Calculated properties

Calculations on further O atom added to Ru(0001) with an existing O coverage of 3.9 atoms nm⁻² (slab cell with a surface area of 1.02 nm²) with rev-vdW-DF2 yield a minimum bond length from adsorbed-species oxygen to surface ruthenium of 1.98 Å.